## monoclinic InAl₇N₈ (Cm, no. 8), silicon replacing nitrogen, alloy with ordered site occupancy, 2a crystallographic site with 4 adjacent aluminum atoms, 1.94 Å away on average
r2SCAN with HSE06 band edges results
remark: this method missed its lab check on levels
zero phonon line (hole capture at charge -1): 2.79 eV
relaxation energy (hole capture at charge -1): 0.64 eV
mean phonon energy (hole capture at charge -1): 70 meV
lower bound on the Huang Rhys factor (hole capture at charge -1): 9.1
classical barrier to nonradiative capture (hole capture at charge -1): 1.80 eV
emission width at 300 K (hole capture at charge -1): 0.53 eV

## 3C-SiC (F-43m, no. 216), rhenium replacing silicon
r2SCAN with HSE06 band edges results
zero phonon line (electron capture at charge +2): 1.75 eV
relaxation energy (electron capture at charge +2): 0.32 eV
mean phonon energy (electron capture at charge +2): 96 meV
lower bound on the Huang Rhys factor (electron capture at charge +2): 3.3
classical barrier to nonradiative capture (electron capture at charge +2): 1.63 eV
emission width at 300 K (electron capture at charge +2): 0.42 eV

## sinoite (Si₂ON₂), hydrogen replacing oxygen
DD-RSH-CAM results
remark: the carriers may be the host's own; a charge may not be stable; this method missed its lab check on levels
zero phonon line (hole capture at charge 0): 4.87 eV
relaxation energy (hole capture at charge 0): 0.93 eV
mean phonon energy (hole capture at charge 0): 96 meV
lower bound on the Huang Rhys factor (hole capture at charge 0): 9.6
classical barrier to nonradiative capture (hole capture at charge 0): 4.18 eV
emission peak if radiative (hole capture at charge 0): 3.94 eV

## wurtzite GaN (P63mc), interstitial O
DD-RSH-CAM results
remark: a lower state may be missing; this method missed its lab check on levels
zero phonon line (electron capture at charge +1): 2.02 eV
relaxation energy (electron capture at charge +1): 0.99 eV
mean phonon energy (electron capture at charge +1): 77 meV
lower bound on the Huang Rhys factor (electron capture at charge +1): 13.0
classical barrier to nonradiative capture (electron capture at charge +1): 0.26 eV
emission peak if radiative (electron capture at charge +1): 1.02 eV

## cubic C (Fd-3m, no. 227), substitutional lithium
hybrid DFT (HSE06) results
zero phonon line (electron capture at charge 0): 2.91 eV
relaxation energy (electron capture at charge 0): 0.17 eV
mean phonon energy (electron capture at charge 0): 124 meV
lower bound on the Huang Rhys factor (electron capture at charge 0): 1.4
classical barrier to nonradiative capture (electron capture at charge 0): 10.91 eV
emission peak if radiative (electron capture at charge 0): 2.73 eV

## orthorhombic ZrO₂ (Pca2₁, no. 29), interstitial chlorine
r2SCAN with HSE06 band edges results
remark: a lower state may be missing; the guest may have taken a host atom's site
zero phonon line (electron capture at charge 0): 3.78 eV
relaxation energy (electron capture at charge 0): 1.51 eV
mean phonon energy (electron capture at charge 0): 62 meV
lower bound on the Huang Rhys factor (electron capture at charge 0): 24.2
classical barrier to nonradiative capture (electron capture at charge 0): 0.86 eV
emission width at 300 K (electron capture at charge 0): 0.79 eV

## HfZrO4 (Cmmm), F on O's site, on the 4g site with 1 Hf + 2 Zr neighbours at a mean 2.10 Å
DD-RSH-CAM results
remark: a lower state may be missing; this method missed its lab check on levels
zero phonon line (hole capture at charge 0): 5.88 eV
relaxation energy (hole capture at charge 0): 0.97 eV
mean phonon energy (hole capture at charge 0): 79 meV
lower bound on the Huang Rhys factor (hole capture at charge 0): 12.3
classical barrier to nonradiative capture (hole capture at charge 0): 6.18 eV
emission peak if radiative (hole capture at charge 0): 4.90 eV

## monoclinic HfO₂, molybdenum replacing hafnium
DD-RSH-CAM results
zero phonon line (electron capture at charge +1): 3.75 eV
relaxation energy (electron capture at charge +1): 1.17 eV
mean phonon energy (electron capture at charge +1): 84 meV
lower bound on the Huang Rhys factor (electron capture at charge +1): 13.9
classical barrier to nonradiative capture (electron capture at charge +1): 1.42 eV
emission peak if radiative (electron capture at charge +1): 2.58 eV